Calculations on one Bi atom on unsupported perfect graphene with HSE06+rVV10 on r²SCAN+rVV10 geometries (remark: not checked against measurements) yield a through-sheet diffusion barrier from where the atom lands of 14.26 eV.